Simulation summary

When the aqueous cleavage of the Si-N bond of Si(NHSiH3)(NH2)2-NH2 (a cluster model of silicon nitride) by HF2⁻ with NH4⁺ (3 further explicit waters, etchant at 1 mol/L, its parts already together, associative path) is calculated with LC-ωPBE-D3(BJ)/SMD//B3LYP-D4 (remark: this method missed its lab check), the Gibbs free energy of the reactant complex relative to the separated reactants at 25 °C is 0.6 kJ mol⁻¹, the G(TS1) − G(separated reactants) for Si–F formation at 25 °C is 19.2 kJ mol⁻¹, the Gibbs free energy change for forming the intermediate adduct from the separated reactants at 25 °C is -35.9 kJ mol⁻¹, the Gibbs energy at 25 °C of the second transition state, where the silicon–nitrogen bond breaks, referenced to infinitely separated reactants is -4.7 kJ mol⁻¹ and the Gibbs free energy change from the separated reactants to the product complex at 25 °C is -62.9 kJ mol⁻¹.
When the aqueous cleavage of the Hf-O bond of Hf(OH)3-OTi(OH)3 (a cluster model of doped or mixed HfO2) by HF with H3O⁺ (3 further explicit waters, etchant at 1 mol/L, its parts already together, a path on which the metal first binds the new group) is calculated with PBE0-D3(BJ)/SMD//B3LYP-D4 (remark: this method missed its lab check; includes the metal's uptake of water; the metal may hold too few waters; forms with a further bridge, which can be much lower, were left out), the Gibbs free energy of the reactant complex relative to the separated reactants at 25 °C is -70.1 kJ mol⁻¹ and the Gibbs free energy of the second intermediate (bond intact, new non-water ligand on the metal) relative to the separated reactants at 25 °C is -99.9 kJ mol⁻¹.
We ran ωB97M-V/C-PCM//B3LYP-D4 on H₂PO₄⁻-induced Si–N scission of Si(OSiH₃)(NH₂)₂-NHSiH₃ (SiON cluster model) in water (3 additional explicit water molecules, 1 M etchant, associative mechanism) (remark: this method missed its lab check) and found that its Gibbs free energy of the reactant complex relative to the separated reactants at 25 °C is 18.5 kJ mol⁻¹, its G(TS1) − G(separated reactants) for Si–O formation at 25 °C is 42.7 kJ mol⁻¹, its ΔG(INT1, adduct) at 25 °C relative to separated reactants is -15.7 kJ mol⁻¹, its TS2 free energy referenced to the free reactants (H-transfer step, T = 25 °C) is 10.3 kJ mol⁻¹, its Gibbs free energy change from the separated reactants to the second intermediate, an adduct, at 25 °C is 13.4 kJ mol⁻¹ and its free energy of the third transition state (Si-N bond breaking) with respect to the isolated reactants at 25 °C is 21.6 kJ mol⁻¹.
When Si-O bond breaking by HF(aq) in SiO₂ modeled as a Si(OH)₂F-OSi(OH)₃ cluster (4 additional explicit water molecules, 1 M etchant, associative mechanism) is calculated with PBE0-D3(BJ)/SMD//B3LYP-D4 (remark: this method missed its lab check), the Gibbs free energy of the reactant complex relative to the separated reactants at 25 °C is 4.4 kJ mol⁻¹, the G(TS1) − G(separated reactants) for Si–F formation at 25 °C is 36.6 kJ mol⁻¹, the ΔG(INT1, adduct) at 25 °C relative to separated reactants is 16.2 kJ mol⁻¹, the TS2 free energy referenced to the free reactants (H-transfer step, T = 25 °C) is 36.0 kJ mol⁻¹, the Gibbs free energy change from the separated reactants to the second intermediate, an adduct, at 25 °C is 35.1 kJ mol⁻¹ and the free energy of the third transition state (Si-O bond breaking) with respect to the isolated reactants at 25 °C is 42.5 kJ mol⁻¹.
We ran LC-ωPBE-D3(BJ)/SMD//B3LYP-D4 on the aqueous oxidation of the Si-Si bond of Si(OH)2-Si on an edge of a ten-atom cage cut from silicon and capped with H, as on a (100) face (a cluster model of silicon) by H2O2 with F⁻ (3 further explicit waters, etchant at 1 mol/L, its parts already together, multistep oxidation) (remark: this method missed its lab check) and found that its Gibbs free energy of the reactant complex relative to the separated reactants at 25 °C is -3.5 kJ mol⁻¹, its G(TS1) − G(separated reactants) for Si–F formation at 25 °C is 40.5 kJ mol⁻¹, its ΔG(INT1, adduct) at 25 °C relative to separated reactants is 24.9 kJ mol⁻¹, its ΔG_TS2 (Si-Si breaking, T = 25 °C, relative to the free reactants) is 46.4 kJ mol⁻¹, its G_rel of intermediate 2 after bond scission and attachment of a new group to the center (25 °C, reference: separated reactants) is 31.1 kJ mol⁻¹ and its Gibbs energy of the third transition state relative to the separated reactants (Si-O forms, O-O breaks and 2 H transfers, 25 °C) is 105.0 kJ/mol.
We ran PBE0-D3(BJ)/SMD//B3LYP-D4 on Hf-O bond breaking by H₃PO₄(aq) in HfO₂ modeled as a Hf(OH)₃-OHf(OH)₃ cluster (pathway with the entering group first bound to the metal, at 1 M etchant with 3 more explicit waters) (remark: this method missed its lab check; includes the metal's uptake of water; the metal may hold too few waters; forms with a further bridge, which can be much lower, were left out) and found that its Gibbs free energy of the reactant complex relative to the separated reactants at 25 °C is -93.1 kJ mol⁻¹, its G(TS1) − G(separated reactants) for Hf–O formation at 25 °C is -80.1 kJ mol⁻¹, its Gibbs free energy of the intermediate (bond intact, new non-water ligand on the metal) relative to the separated reactants at 25 °C is -125.8 kJ mol⁻¹, its Gibbs energy at 25 °C of the second transition state, where the hafnium–oxygen bond breaks, referenced to infinitely separated reactants is -90.5 kJ mol⁻¹ and its Gibbs free energy change from the separated reactants to the product complex at 25 °C is -95.6 kJ mol⁻¹.
When the aqueous cleavage of the Ta-O bond of TaO(OH)2-OTaO(OH)2 (a cluster model of Ta2O5) by acetic acid (3 further explicit waters, etchant at 1 mol/L, a path on which the metal first binds the new group) is calculated with PBE0-D3(BJ)/SMD//B3LYP-D4 (remark: this method missed its lab check; includes the metal's uptake of water; the metal may hold too few waters; forms with a further bridge, which can be much lower, were left out), the Gibbs free energy of the reactant complex relative to the separated reactants at 25 °C is -57.7 kJ mol⁻¹ and the Gibbs free energy at 25 °C of the 3rd intermediate (bond uncleaved, newly coordinated non-aqua ligand on the metal) minus that of the isolated reactants is -35.7 kJ mol⁻¹.
We ran PBE0-D3(BJ)/SMD//B3LYP-D4 on OH⁻ attack on a Si(OH)₃-Ge(SiH₃)₃ cluster representing SiGe with Si–Ge bond rupture in aqueous medium (3 additional explicit water molecules, 1 M etchant, associative mechanism) (remark: this method missed its lab check) and found that its Gibbs free energy of the reactant complex relative to the separated reactants at 25 °C is -23.1 kJ mol⁻¹, its Gibbs free energy of the first transition state (Si-O bond formation and H transfer) relative to the separated reactants at 25 °C is 41.7 kJ mol⁻¹, its ΔG(INT1, adduct) at 25 °C relative to separated reactants is 0.5 kJ mol⁻¹, its G_rel of intermediate 2 after bond scission and attachment of a new group to the center (25 °C, reference: separated reactants) is -65.0 kJ mol⁻¹, its free energy of the H-transfer transition state TS3 relative to the isolated reactants at 25 °C is -42.0 kJ mol⁻¹ and its Gibbs free energy change from the separated reactants to the product complex at 25 °C is -75.4 kJ mol⁻¹.
We ran DLPNO-CCSD(T)/CBS//B3LYP-D4 plus ωB97M-V/SMD solvation on the aqueous oxidation of the Si-Si bond of Si(NH2)3-SiH3 (a cluster model of silicon-rich nitride) by HO2⁻ (stepwise oxidative pathway, 1 M etchant, 3 added explicit waters) (remark: this method missed its lab check) and found that its Gibbs free energy of the reactant complex relative to the separated reactants at 25 °C is 20.7 kJ mol⁻¹, its G(TS1) − G(separated reactants) for Si–O formation at 25 °C is 40.3 kJ mol⁻¹, its Gibbs free energy change for forming the intermediate adduct from the separated reactants at 25 °C is 20.4 kJ mol⁻¹, its ΔG(TS2) vs. separated reactants (Si–O forming, Si–Si and O–O breaking, 25 °C) is 21.3 kJ mol⁻¹ and its Gibbs free energy change from the separated reactants to the product complex at 25 °C is -551.8 kJ mol⁻¹.
We ran DLPNO-CCSD(T)/CBS//B3LYP-D4 plus ωB97M-V/SMD solvation on Si–O scission in Si(OH)₃-OH by HF(aq) (4 additional explicit water molecules, 1 M etchant, associative mechanism) (remark: this method missed its lab check) and found that its Gibbs free energy of the reactant complex relative to the separated reactants at 25 °C is 21.0 kJ mol⁻¹, its G(TS1) − G(separated reactants) for Si–F formation at 25 °C is 71.0 kJ mol⁻¹, its ΔG(INT1, adduct) at 25 °C relative to separated reactants is 39.6 kJ mol⁻¹, its Gibbs free energy change from the separated reactants to the second intermediate, an adduct, at 25 °C is 18.3 kJ mol⁻¹, its free energy of the third transition state (Si-O bond breaking) with respect to the isolated reactants at 25 °C is 22.1 kJ mol⁻¹ and its Gibbs free energy change from the separated reactants to the product complex at 25 °C is -5.9 kJ mol⁻¹.
When the cleavage of the Si–O bond in the Al silicate model cluster SiF₃-OAl(OH)₂(H₂O) by aqueous OH⁻ (3 additional explicit water molecules, 1 M etchant, associative mechanism) is calculated with ωB97M-V/SMD//B3LYP-D4 (remark: this method missed its lab check; includes the metal's uptake of water; the metal may hold too few waters; forms with a further bridge, which can be much lower, were left out), the Gibbs free energy of the reactant complex relative to the separated reactants at 25 °C is -73.3 kJ mol⁻¹, the G(TS1) − G(separated reactants) for Si–O formation at 25 °C is -60.4 kJ mol⁻¹, the ΔG(INT1, adduct) at 25 °C relative to separated reactants is -64.9 kJ mol⁻¹, the ΔG(TS2, 2 H transfers) vs. separated reactants at 25 °C is -50.0 kJ mol⁻¹, the Gibbs free energy change from the separated reactants to the second intermediate, an adduct, at 25 °C is -73.8 kJ mol⁻¹ and the free energy of the H-transfer transition state TS3 relative to the isolated reactants at 25 °C is -61.5 kJ mol⁻¹.
When the aqueous oxidation of the Si-H bond of Si-H at a corner of a ten-atom cage cut from silicon and capped with H, as on a (111) face (a cluster model of silicon) by H2O2 with HF (concerted oxidation pathway, 3 extra explicit waters, 1 mol L⁻¹ pre-associated etchant) is calculated with PBE0-D3(BJ)/SMD//B3LYP-D4 (remark: this method missed its lab check), the Gibbs free energy of the reactant complex relative to the separated reactants at 25 °C is 27.9 kJ mol⁻¹, the G_TS − ΣG(isolated reactants) (25 °C, Si-O and H-O formed, Si-H and O-O cleaved, 4 H transferred) is 131.4 kJ mol⁻¹ and the Gibbs free energy change from the separated reactants to the product complex at 25 °C is -384.1 kJ mol⁻¹.